DFT results

Ni2 Sc3 Zr1 (P4/mmm, tetragonal) by SOGGA11 → density of states within about 0.2 eV of the Fermi level 1.139 states/eV per atom
Bi1 Hf1 O6 Sr2 (R3, rhombohedral), on the lattice of Ca2HfBiO6 by PBEsol → density of states within about 0.2 eV of the Fermi level 0.274 states/eV per atom
Pd2Si (Fm-3m) by HSE06 → energy of formation -0.74 eV per atom [experimental value: Pd2Si (P-62m): formation enthalpy -240 kJ/mol (298 K)]
Ga6P2AsSb3 (P3m1), +2% biaxial strain in the (0001) plane, other dimensions held by PET-MAD-S 1.6 (machine-learned potential) → energy relative to the unstrained cell 8.560 meV/atom, mean in-plane stress, positive in tension 2.637 GPa
KNbO3 (Pm-3m), at 8 GPa by MVS (remark: doubtful) → hole mass (harmonic mean over directions) 1.399 m_e
C1 Nb2 Se2 (R-3m, rhombohedral), +1% biaxial strain in the (0001) plane by OFR2 (remark: doubtful: the average over energy may be far from the value at the Fermi level itself, and can even change the other way) → density of states within about 0.2 eV of the Fermi level 0.245 states/eV per atom
C2H6Cd (P21/c), at 1 GPa by rVV10 → mean electron mass 0.73 electron masses
bromoform (CHBr3) (P63), at 8 GPa by r2SCAN+D3(BJ) → mean electron mass 0.68 electron masses
Tl1 Y3 (Pm-3m, cubic), -1.5% biaxial strain in the (111) plane by SevenNet-0 (machine-learned potential) (remark: without LO-TO splitting) → top optical phonon 131 cm⁻¹
Ni1 Pd1 Sn1 (P4/nmm, tetragonal) by HSE06 → lowest optical phonon at the zone centre (negative if imaginary) 58.02 cm⁻¹
Cu4LiAl (C2/m) by r2SCAN → volume 12.0 Å³ per atom
C1 Hf1 Mn1 (P-62m, hexagonal) by revTPSS → density of states within about 0.2 eV of the Fermi level 0.470 states/eV per atom
Ba1 O6 Pb1 Ta2 (P4/mmm, tetragonal) by r2SCAN+rVV10 → energy of formation -2.78 eV per atom
SrZrWO6 (P312) by LDA → mean electron mass 1.90 electron masses
Pt1 Te2 (Pa-3, cubic) by rev-vdW-DF2 → energy relative to the octahedral (1T) structure 131.6 meV/atom
Al1 In1 Te2 (Cm, monoclinic) by r2SCAN → energy of formation -0.45 eV per atom
F1 Na2 S2 V1 (C2/m, monoclinic), +2.25% shear strain between [010] and [100] by PBEsol → mean distance to the nearest neighbour 2.361 Å, shortest distance from V to its first shell of neighbours 2.388 Å, longest distance from V to its first shell of neighbours 2.409 Å
MgLa2PbO6 (R-3) by mBJ (remark: doubtful) → hole mass (harmonic mean over directions) 2.259 m_e
In7As3Sb4 (R3) by PBEsol → energy of formation -0.12 eV per atom
Br2 Pb2 Se1 (R-3m, rhombohedral), -2.4% uniaxial strain along [1-100] by LDA → hole mass (harmonic mean over directions) 0.490 m_e
S5 Tl2 (C2/m, monoclinic) by HSE06 (remark: doubtful: it includes the strain energy of another functional's geometry) → energy of formation -0.01 eV per atom
ilmenite-type ZnSnO3 (R-3) by HSE06+BSE → reflectance at 589 nm 12.87 %, refractive index at 589 nm 2.119
O (P4<sub>1</sub>2<sub>1</sub>2, tetragonal) by LDA → largest spin moment on one atom 0.570 μB
Au2 In1 Y2 (P4/mbm, tetragonal) by HSE06 → calculated band gap 0.00 eV